First-principles data

surface-hydroxylated m-HfO$_2$(-111) (2.3 OH_t and 2.3 OH_br per nm²), surface O atom (bonded to 3 Hf, and to Hf of the adsorbate; 1.4 Å below the adsorbate-free surface's top heavy atom) beside the adsorbed product of the step O-H* + O-Hf(NMe2)3* → (O)2Hf(NMe2)2* + HNMe2 (earlier: Hf(NMe2)4 binds at O-H and loses NMe2 as HNMe2), coverage 0.76 per nm² by r²SCAN+rVV10 (remark: the product may have lower forms) → shortest bond length O-Hf 2.08 Å, longest bond length O-Hf 2.28 Å, bond length O-Hf (to the adsorbate) 2.57 Å